cubic BAs (F-43m), +4.5% uniaxial strain along [111]
functional: PBE+D3(BJ)
calculated band gap E$_{g}$: 1.0 eV
experiment: unstrained BAs (zincblende, F-43m): band gap 1.82 eV